DFT results

initially bare In0.5Ga0.5As(110), after adsorbing 4.1 Cl per nm² (1.46 nm² cell) was studied in r2SCAN+rVV10 (remark: a rebuilt layer, which a real surface needn't reach; from a provisional projection; the alloy is an ordered stand-in), where its initial-state average ICOHP of the back bonds to As left unbroken, for surface Ga that gains 1 added Cl neighbors equals -5.44 eV and its ⟨ICOHP⟩ of intact Ga–As backbonds, after modification, surface Ga with 1 added Cl equals -5.03 eV.